Calculated properties

r2SCAN with HSE06 band edges gives a H interstitial in indium disilicate (C2/m) (in the growth that favours it most) an E_form at the VBM (q = +1) of -2.17 eV and an E_form at the VBM (q = -1) of 6.93 eV.